Crystal  Space group  Theory  Remark  Energy of mixing ΔE_mix (reference states: La₂NiZnC and La₂NiZnB, both in space group P4/mmm) [meV per atom]
La₄Ni₂Zn₂BC  I4/mmm, #139  HSEsol+SOC  doubtful: the cell and its end members may not have kept one structure  -14.04